First-principles data

Within HSE06 on r2SCAN geometries, a Zn atom (bonded to 4 O; 2.36 Å from the defect) at interstitial H (charge -1; as a hydroxyl; nearest metals Ga at 2.3 Å, Zn at 2.4 Å, In at 2.9 Å, Zn at 3.1 Å and In at 3.3 Å) in amorphous In-Ga-Zn oxide (In:Ga:Zn = 2:1:2) (remark: such values missed their lab check; a learned potential made the glass; the structure isn't a minimum in HSE06; metals trap two of the electrons, and in HSE06 such forms are almost never as stable as charge +1; includes a lasting rearrangement of the glass; the sign means little, as η is near 1) is found to have a ⁶⁷Zn quadrupole coupling constant (C_Q) of -10.4 MHz.
An ordered monolayer of the sulfonic acid C8H18O3S (R-SO3H → RSO3* + H*, R = octyl, H* on a surface anion) on pristine (100) face of MgO (4.55 molecules per nm², 2 per cell) was studied in rev-vdW-DF2 (remark: not checked against measurements), where its monolayer formation energy per molecule from the uncoated substrate and the vapor (negative values favorable) equals -2.53 eV and its areal reaction energy ΔE/A (uncoated surface and gas as reference, ΔE < 0 favorable) equals -11.5 eV/nm².
tetrakis(dimethylamino)tin (TDMASn) adsorbed on the bare Ni(111) surface (coverage 1.20 per nm², intact) was studied in rev-vdW-DF2 (remark: the same calculation in r2SCAN+rVV10 missed its lab check), where its E$_{slab}$+ads − E$_{slab}$ − E$_{ads}$,free equals -3.06 eV.
Within PBEsol on HSE06 geometries, a substitutional Ta impurity at the Hf site next to a substitutional La impurity at the Hf site (Ta$_{Hf}$–La$_{Hf}$) in HfO$_{2}$ (hafnia) (space group Pca2$_{1}$) (charge +1, spin 1/2, about C1 symmetry, nucleus: O with 1 O at 2.07 Å, 2 Hf at 2.08 to 2.09 Å and 1 La at 2.31 Å, with the most spin) (remark: a lower, rearranged state exists; the electron may be partly the host's own) is found to have an isotropic ¹⁷O HFCC of -38.0 MHz, an anisotropic part b of the ¹⁷O hyperfine interaction (A∥ = a$_{iso}$ + 2b) of -68.8 MHz, an electric quadrupole interaction constant eQV_zz/h of O-17 of -6.61 MHz and a N↑ − N↓ in the atom's Voronoi cell of 0.429 electrons.